Calculated properties

* In3AsP2 (No. 36): r²SCAN (remark: doubtful: it includes the strain energy of another functional's geometry) ΔHf -0.4 eV atom⁻¹
* TaFeSb (No. 119), neutral Sb vacancy, -0.5% biaxial strain in the (001) plane of the ordered structure, 24-atom supercell: PBEsol mean radial shift ⟨Δr⟩ of the defect's first neighbours (negative if inward) -0.003 Å, largest atomic shift in the host crystal 0.030 Å